{"compound": "Hf₃SeS₂", "space_group": "Cmcm", "method": "LAK", "remark": "doubtful: it includes the strain energy of another functional's geometry", "ΔE_mix vs. P63/mmc HfSe and P63/mmc HfS [meV atom⁻¹]": 18.96}